melt-quenched amorphous Ge–Se–S (18 at.% Ge, 14.8 at.% Se and 67.2 at.% S) | a learned potential | mass density (ρ): 2.575 g/cm³ | total atomic number density: 33.51 atoms/nm³ | MCN: 2.364
amorphous Zn41Ge30W20In9 oxide | r²SCAN+rVV10 (remark: a learned potential made the glass) | mass density (ρ): 5.609 g/cm³ | E-modulus: 65.9 GPa | average number of nearest neighbors per cation: 4.63 | mean bond length: 1.914 Å | formation energy relative to the pure elements: -1.84 eV/atom